At the DFT (r2SCAN) level, CrPt₂Al (P4/mmm) shows an energy of formation of -0.73 eV per atom. At the r2SCAN+SOC level, ZrPt₂Ga (P4₂/mmc) shows an energy of formation of -0.80 eV per atom. At the hybrid DFT (HSE06) level, PdFe₅B₂ (Immm) (remark: doubtful: it relaxed to a cell whose proportions differ from the given one's by over 8%) shows an energy of formation of 0.01 eV per atom. At the DFT-PBEsol level, YCuPb (P63/mmc) shows an energy of formation of -0.40 eV per atom. According to r2SCAN+SOC, Hf₃TiBi₂As₂ (P-3m1) (P-3m1 order with 0% unlike pairs) (remark: doubtful: it includes the strain energy of another functional's geometry) has an energy of formation of -0.71 eV per atom. At the DFT-PBEsol level, La2PtNi3 (R-3m) shows an energy of formation of -0.54 eV per atom. At the PET-OMat-S (machine-learned potential) level, GdAu₂Li (Fm-3m) shows an energy of formation of -0.71 eV per atom. According to rev-vdW-DF2, HfZr₂PtSe₈ (P2/m) has an energy of formation of -1.08 eV per atom. According to rev-vdW-DF2, BaBiF₆ (C2/m) (remark: doubtful: it relaxed to a cell whose proportions differ from the given one's by over 8%) has an energy of formation of -2.85 eV per atom. At the DFT (r2SCAN) level, HfZr₄C₄N (I4/mmm) shows an energy of formation of -1.30 eV per atom. At the rev-vdW-DF2 level, Hf3SeTe5 (P3m1) shows an energy of formation of -0.90 eV per atom. According to DFT-PBEsol, Ag₃ClI₂ (Imm2) has an energy of formation of -0.36 eV per atom. At the DFT-PBEsol level, MoAg (R-3m) shows an energy of formation of 0.48 eV per atom. At the DFT (r2SCAN) level, MoTlBr₆ (Fm-3m) shows an energy of formation of -0.72 eV per atom. According to DFT (r2SCAN), HfAuF₆ (R-3) has an energy of formation of -2.80 eV per atom. At the DFT-PBEsol level, BaSrAu₂S₂F₂ (P4mm) shows an energy of formation of -1.91 eV per atom. According to DFT (r2SCAN), CoAg₄Cu₃ (Pm) (remark: doubtful: it includes the strain energy of another functional's geometry) has an energy of formation of 0.20 eV per atom. According to DFT (LDA), Y₂Hf₂Ni₃ (R-3m) (remark: doubtful: it includes the strain energy of another functional's geometry) has an energy of formation of -0.30 eV per atom. According to r2SCAN+rVV10, In₃B₃N₄As₂ (Amm2) has an energy of formation of -0.01 eV per atom. At the DFT (r2SCAN) level, Zr6FeSb2 (P-62m) shows an energy of formation of -0.53 eV per atom. At the DFT (r2SCAN) level, CsCl-type PuTe shows an energy of formation of -1.47 eV per atom. According to DFT-PBEsol, CrZn₃Se₄ (P-43m) (spins ferromagnetic) has an energy of formation of -0.39 eV per atom. At the DFT (r2SCAN) level, Mg₂Ni (I4/mcm) shows an energy of formation of -0.13 eV per atom. In experiments on Mg2Ni (hexagonal, P6222), the formation enthalpy is -12.4 kcal/mol (298 K). According to optB88-vdW, TaZr₂Ru₄Ge₂Si₂ (Immm) (remark: doubtful: it includes the strain energy of another functional's geometry) has an energy of formation of -0.49 eV per atom.